Simulation summary

AlN(10-10) fully covered by NH₂ on the top Al sites and H on the top N sites, one per site, reaction N-H* + AlMe3 → N-AlMe2* + CH4 (first ligand exchange), 0.93 nm² cell by HSE06-D3(BJ)//r2SCAN+rVV10 (remark: not checked against measurements; other bonds change too) => reaction energy ΔE, separated reactants → separated products -1.28 eV, E_rxn with the gaseous product still adsorbed, relative to the separated reactants -1.24 eV